the reaction Co(CH2CHCH)(CO)3* → Co(CO)3* + CH2CHCH* on Si-terminated CoSi2(111) by rev-vdW-DF2 (remark: further bonds break past the saddle) -> cobalt-carbon distance in the activated complex (bond being broken) 2.70 Å, ν$_{imag}$ of the transition state (magnitude, slab frozen) 65 1/cm, q$_{Bader}$(ads) at the TS -2.19 e, zero-point energy contribution to the forward activation barrier -0.01 eV
α-cristobalite SiO2(101) with 4.9 single silanols per nm², etch step (*O)3Si(CF3) + HCl(g) → (*O)3SiCl + CHF3(g) (HCl replacing CF3), 1.63 nm² cell by r2SCAN+rVV10 -> ZPE correction to the activation energy from the adsorbed state -0.03 eV, ZPE correction to the transition-state energy relative to the separated reactants 0.01 eV, zero-point contribution to the adsorption energy of the reactant 0.05 eV, zero-point correction ΔE$_{ZPE}$ to the energy of reaction from isolated reactants to isolated products 0.16 eV
complexation of aqueous Ti(H$_3$SiO$_4$)(OH)$_3$(H$_2$O)$_2$ by H$_4$SiO$_4$ to form TiO(H$_3$SiO$_4$)$_2$(H$_2$O)$_2$ plus 2 H$_2$O, ligand, in any protonation state: silicate by ωB97M-V/SMD//B3LYP-D4 with 12 explicit outer waters (remark: not checked against measurements, and ωB97M-V/SMD's mean absolute error on binding constants is 1.8 log units) -> log K$_{eq}$ at 25 °C 5.3, standard free energy of reaction (ΔG°_r, 25 °C) -30.2 kJ mol⁻¹
initially bare Al(111), after adsorbing 14.5 Cl per nm², 0.83 nm² cell by r2SCAN+rVV10 (remark: a rebuilt layer, which a real surface needn't reach; from a provisional projection) -> mean ICOHP of the intact Al–Al back bonds before modification, for surface Al bonded to 1 Cl of the added atoms -1.91 eV, mean ICOHP of the intact Al–Al back bonds after modification, for surface Al bonded to 1 added Cl -2.11 eV